First-principles data

Q: What does r2SCAN+U give for Y7AlW8O32 in P1?
A: The volume per atom is 13 Å³/atom.

Q: What does DFT (r2SCAN) give for cubic barium zirconium oxide (Ba7Zr8O24) in Pm-3m, no. 221?
A: The density is 5.81 g/cc, the energy relative to competing phases is 70 meV atom⁻¹, the E_coh is 6.71 eV per atom and the total density of states (TDOS) at E_F is 0.35 per eV per atom.

Task: estimate the RPBE result for the (210) surface of LiRh8CuIn10 in P4/m (remark: relaxed again to a volume 8% larger than its try's).
Answer: E_ads(H) from RPBE -0.31 eV

Task: estimate the DFT (r2SCAN) result for the (311) surface of PtAlSi in Cmce.
Answer: work function φ 4.5 eV

Task: estimate the the study of adsorption in HSE06+D4 (starting from r2SCAN's structures) result for a (001)-oriented monoclinic AuHf8C4PBr7 surface in Cm, no. 8.
Answer: E_ads(H) from HSE06+D4 -0.03 eV, energy of adsorption of OH from the D4-corrected HSE06 hybrid functional 0.59 eV and difference in adsorption energies (H minus OH) at the HSE06-D4 level -0.62 eV

Task: estimate the DFT (r2SCAN) result for a (10-12)-oriented surface of hexagonal cadmium scandium hafnium nitride (CdScHf2N2) in P63/mmc, no. 194.
Answer: work function φ 3.6 eV

Q: What does r2SCAN, for its lowest face give for Ba2LaC10O3 in Pmm2?
A: The E_surf is 0.24 J m⁻² and the electron work function is 2.88 eV.

Q: What does DFT (r2SCAN) give for tetragonal CaGdPt2 intermetallic in P4/mmm, no. 123 (remark: the magnetic order is undecided)?
A: The net magnetization is 0.0 Bohr magnetons per atom.

Task: estimate the DFT (r2SCAN) result for rhombohedral indium aluminum oxide (In3AlO6) in R-3, no. 148.
Answer: density 6.56 g/cc, energy relative to competing phases 25 meV atom⁻¹ and E_coh 4.97 eV per atom

Q: What does DFT (r2SCAN) give for Zr4SeS7 in P3m1?
A: The formation enthalpy is -1.8 eV per atom.

Q: What does r2SCAN+rVV10 give for Hf7Se12S2 in P-3?
A: The volume per atom is 25 Å³/atom.

Task: estimate the r2SCAN+rVV10 result for GdAg14Cd6InSn6Te14Se14 in P1.
Answer: formation enthalpy -0.3 eV per atom

Task: estimate the HISS result for orthorhombic indium aluminum oxide (InAlO3) in Pnma, no. 62.
Answer: band gap calculated with HISS 5.36 eV and calculated smallest vertical gap relative to the band gap E_g, both from HISS 0.00 eV

Task: estimate the DFT (r2SCAN) result for monoclinic K2Ba6CuTa3Nb6O30 in P2/m, no. 10.
Answer: modulus of rigidity 50 GPa and elastic modulus 125 GPa

Q: What does DFT (r2SCAN) give for MoPt2-type VPt2?
A: The maximum local magnetic moment is 1.10 μ_B, the magnetization is 0.00 T, the absolute spin polarisation at the Fermi level is 0.00 % and the energy of the lowest non-ferromagnetic order relative to the ferromagnetic state is -49 meV per magnetic atom.

Task: estimate the r2SCAN+rVV10 result for rhombohedral potassium mercury bismuth telluride (K12Hg2BiTe5) in R-3m, no. 166.
Answer: net magnetization 0.0 Bohr magnetons per atom